First-principles data

- Cu$_2$MoSe$_4$ (space group I-42m): r2SCAN+rVV10 exfoliation energy 21.0 meV/Å², exfoliation energy 91 meV/atom, layer ionisation energy 5.44 eV, layer electron affinity 4.36 eV